## Pt [#225]
OFR2 results
speed of sound for longitudinal waves: 4.07 km/s
transverse sound velocity: 1.60 km/s
θD: 218 K
measured: longitudinal speed of sound = 4.075 km/s (298 K), transverse speed of sound = 1730 m/s (293 K), Debye temperature = 230 K (moderate-temperature value)

## LaCoGe3 [I4mm]
PBE results
speed of sound for longitudinal waves: 4.78 km/s
transverse sound velocity: 2.73 km/s
θD: 338 K